Computed values

With r2SCAN with HSE06 band edges, we obtain for a Se vacancy (V_{Se}) in marcasite-type FeSe2 (#58) a N_unpaired (q = +1) of 3, a N_unpaired (q = 0) of 0.00, a N_unpaired (q = -1) of 1 and a N_unpaired (q = -2) of 2.